monoclinic Ba$_{4}$Zn$_{3}$CdO$_{4}$Se$_{4}$ [Pm] by PBE (remark: doubtful) → hole effective mass (harmonic mean over directions) 0.629 m_e
orthorhombic SnGeSi$_{4}$O$_{12}$ [C222] by r²SCAN (remark: doubtful) → hole effective mass (harmonic mean over directions) 2.353 m_e
Tl₂BiAsCl₈ [Immm, No. 71] by AM05 → hole effective mass (harmonic mean over directions) 0.580 m_e
rhombohedral Ga$_{4}$AlP$_{5}$ [R3m] by LDA → hole effective mass (harmonic mean over directions) 0.232 m_e, arithmetic mean of the Voigt and Reuss shear moduli 53.84 GPa, Hill-averaged Young's modulus 134.7 GPa, stiffness matrix element C11 171.7 GPa, stiffness matrix element C12 54.58 GPa
bismuthinite (Bi2S3) [Pnma], sheet, 2 layers by r2SCAN+D3(BJ) → hole effective mass (harmonic mean over directions) 2.083 m_e
orthorhombic PbBr$_{2}$ (lead bromide) [Pnma], sheet, 1 layer by r2SCAN+rVV10 (remark: doubtful) → hole effective mass (harmonic mean over directions) 2.480 m_e
InGaSe2 [Cm] by PBE+D3(BJ) → hole effective mass (harmonic mean over directions) 0.154 m_e
monoclinic HfSn$_{4}$S$_{10}$ [C2/m], sheet, 2 layers by r2SCAN+rVV10 (remark: doubtful: the k-mesh, or the interpolation on it, may be too coarse) → hole effective mass (harmonic mean over directions) 2.096 m_e
monoclinic ScInAl$_{6}$N$_{8}$ [Cm] by WC → hole effective mass (harmonic mean over directions) 2.101 m_e
HfPtS4 [P2/m] by r2SCAN+D3(BJ) (remark: doubtful: the cell's symmetry or starting geometry may have kept it from a lower structure) → hole effective mass (harmonic mean over directions) 0.665 m_e
1T-hafnium disulfide [P$\bar{3}$m1], sheet, 1 layer by rVV10 → hole effective mass (harmonic mean over directions) 0.262 m_e
GeSb2Se2Te2 [R3m] by SCAN → hole effective mass (harmonic mean over directions) 0.928 m_e
3R-MoS2 [R3m], sheet, 3 layers by non-SCC DFTB+LJ (tight binding) → hole effective mass (harmonic mean over directions) 0.610 m_e
orthorhombic GeSnSi$_{2}$O$_{8}$ [Immm] by PBE → hole effective mass (harmonic mean over directions) 1.382 m_e, arithmetic mean of the Voigt and Reuss shear moduli 133.1 GPa, Hill-averaged Young's modulus 333.6 GPa, frequency of the highest optical mode at Γ in the computed cell 853.4 cm^-1, mixing energy relative to GeSi$_{3}$O$_{8}$ and GeSn$_{3}$O$_{8}$ in the Immm structure 77.48 meV atom⁻¹, Poisson's ratio (Voigt–Reuss–Hill average) 0.254
hexagonal InAlTe$_{2}$ [P$\bar{6}$m2] by rSCAN → hole effective mass (harmonic mean over directions) 0.309 m_e
monoclinic SnGeSi$_{8}$C$_{10}$ [Pm] by vdW-DF-cx → hole effective mass (harmonic mean over directions) 0.623 m_e
Zn2PI [R3m] by PBE+D3(BJ) → hole effective mass (harmonic mean over directions) 0.232 m_e, arithmetic mean of the Voigt and Reuss shear moduli 12.67 GPa, Hill-averaged Young's modulus 33.94 GPa, stiffness matrix element C11 96.86 GPa, stiffness matrix element C12 37.97 GPa
orthorhombic Sr$_{3}$CaZn$_{2}$N$_{4}$ [Amm2] by r²SCAN (remark: doubtful) → hole effective mass (harmonic mean over directions) 0.823 m_e
monoclinic Ga$_{4}$SeS$_{3}$ [Cm] by PBEsol+D3(BJ) → hole effective mass (harmonic mean over directions) 0.372 m_e
monoclinic V$_{2}$MoO$_{8}$ [P2] by PBEsol (remark: doubtful: it relaxed to a cell whose proportions differ from the given one's by over 8%) → hole effective mass (harmonic mean over directions) 1.902 m_e
La4HfZr3O14 [R-3m] by PBE → hole effective mass (harmonic mean over directions) 0.908 m_e, arithmetic mean of the Voigt and Reuss shear moduli 84.14 GPa, Hill-averaged Young's modulus 214.3 GPa, frequency of the highest optical mode at Γ in the computed cell 721.2 cm^-1, mixing energy relative to La$_{2}$Zr$_{2}$O$_{7}$ and La$_{2}$Hf$_{2}$O$_{7}$ in the Fd$\bar{3}$m structure 0.084 meV atom⁻¹, Poisson's ratio (Voigt–Reuss–Hill average) 0.274
tetragonal AuBr (gold(I) bromide) [P4$_{2}$/ncm], sheet, 3 layers by SCAN → hole effective mass (harmonic mean over directions) 0.447 m_e
Sr2HfZrO6 [I4/m] by PBEsol (remark: doubtful) → hole effective mass (harmonic mean over directions) 2.723 m_e
rhombohedral ZnCd$_{3}$TeSe$_{3}$ [R3m] by LDA → hole effective mass (harmonic mean over directions) 0.139 m_e, arithmetic mean of the Voigt and Reuss shear moduli 18.49 GPa, Hill-averaged Young's modulus 50.07 GPa, frequency of the highest optical mode at Γ in the computed cell 199.2 cm^-1, mixing energy relative to ZnCd$_{3}$Te$_{4}$ and ZnCd$_{3}$Se$_{4}$ in the P$\bar{4}$3m structure 12.53 meV atom⁻¹
monoclinic Mo$_{2}$S$_{3}$Te [Cm], sheet, 2 layers by PBE+D3(BJ) → hole effective mass (harmonic mean over directions) 1.948 m_e
SnGe2STe2 [Cm] by PBE (remark: doubtful) → hole effective mass (harmonic mean over directions) 0.168 m_e
monoclinic In$_{2}$Ga$_{3}$AlN$_{6}$ [Pm] by PBE → hole effective mass (harmonic mean over directions) 0.283 m_e
Cd2ZnCl6 [C2/m] by GLLB-SC (remark: doubtful) → hole effective mass (harmonic mean over directions) 1.962 m_e
trigonal Pb$_{3}$SnGe$_{2}$P$_{6}$ [P31m] by LDA (remark: doubtful) → hole effective mass (harmonic mean over directions) 0.375 m_e
tetragonal Na$_{4}$MgTe$_{2}$Cl$_{2}$ [I4/mmm] by PBE → hole effective mass (harmonic mean over directions) 0.538 m_e, arithmetic mean of the Voigt and Reuss shear moduli 13.08 GPa, Hill-averaged Young's modulus 33.40 GPa, stiffness matrix element C11 49.08 GPa, stiffness matrix element C12 21.83 GPa
monoclinic In$_{3}$GaSe$_{4}$ [Pm] by r2SCAN+D3(BJ) → hole effective mass (harmonic mean over directions) 0.202 m_e
orthorhombic Ge$_{3}$Si$_{5}$ [Amm2] by PBEsol (remark: doubtful: the gap is so narrow that the bands may be inverted) → hole effective mass (harmonic mean over directions) 0.157 m_e